Computed values

DFT (r2SCAN) run on Ga2La8Mg [#71] finished: calculated band gap = 0.00 eV
DFT (r2SCAN) run on Ca3Pt7Si2 [#166] finished: colour CIELAB (L*) = 81, colour CIELAB (a*) = -1, colour CIELAB (b*) = 6, colour CIELAB (C*) = 6
r2SCAN shifted to the HSE06 gap run on Ruddlesden–Popper Ho2O5S2Ti2 finished: refractive index at 589 nm (across c) = 2.49, refractive index at 589 nm (along c) = 2.56
r2SCAN+rVV10 run on Cl6PbPt [#166] finished: electrons per atom (filled shells, Pb 6s) = 2.0, band centre from the valence band top (filled shells, Pb 6s) = -6.47 eV, electrons per atom (filled shells, Pb 6p) = 1.1, electrons per atom (filled shells, Pt 5d) = 8.0, band centre from the valence band top (filled shells, Pt 5d) = -3.51 eV, electrons per atom (filled shells, Cl 3p) = 5.3
hybrid DFT (HSE06) run on CrGeRu2 [#123] finished: calculated band gap = 0.00 eV
DFT (r2SCAN) run on AgBaGeIr [#129] finished: field gradient Vzz (Ba) = -12.3 ×10²¹ V/m², field gradient's asymmetry (Ba) = 0.00, quadrupole coupling size (Ba) = 70.4 MHz, highest NQR line (Ba) = 35.2 MHz, field gradient Vzz (Ag) = 14.2 ×10²¹ V/m², field gradient's asymmetry (Ag) = 0.00
r2SCAN+U run on BiCo2F9 [#5] finished: hole mass (along b) = 3.5 m_e, hole mass (at 9° from [101]) = 3.6 m_e, hole mass (at 17° from [10−1]) = 5.1 m_e
DFT (r2SCAN) run on BLiN2Na2 [#12] finished: nearest neighbours (B–N) = 1.34 Å, nearest neighbours (Li–N) = 2.16 Å, nearest neighbours (Na–N) = 2.39 Å